Au4Ag (space group R-3m) by EAM (force field) → lowest zone-centre optic mode frequency (negative when imaginary) 29.21 cm-1
Ga3PAsSb (space group P3m1) by MACE-MPA-0 (machine-learned potential) → lowest zone-centre optic mode frequency (negative when imaginary) 45.37 cm-1
ZnSnO3 (space group C2/m) by rigid-ion Morse (force field) → lowest zone-centre optic mode frequency (negative when imaginary) 84.62 cm-1
Cd4HgTe5 (space group Imm2) by PET-OMat-S (machine-learned potential) → lowest zone-centre optic mode frequency (negative when imaginary) 22.35 cm-1
Na3Pb2 (space group Cmmm) by PET-MAD-S 1.6 (machine-learned potential) → lowest zone-centre optic mode frequency (negative when imaginary) 22.71 cm-1
TaNbAsP (space group Imm2) by PET-OMat-S (machine-learned potential) → lowest zone-centre optic mode frequency (negative when imaginary) 135.0 cm-1
HfTiGe2Si2 (space group F222) by PET-OMat-S (machine-learned potential) → lowest zone-centre optic mode frequency (negative when imaginary) 116.0 cm-1
LiMgPdHg (space group F-43m) by PBE → lowest zone-centre optic mode frequency (negative when imaginary) 116.3 cm-1